{"formula": "B2 strontium monotelluride", "xc": "r²SCAN+rVV10", "shortest Sr–Te distance [Å]": 3.51}
{"formula": "C3H5N5", "sg": "P2_1/c", "xc": "r²SCAN+rVV10", "shortest H–N distance [Å]": 1.01, "shortest C–H distance [Å]": 1.09, "shortest C–N distance [Å]": 1.32}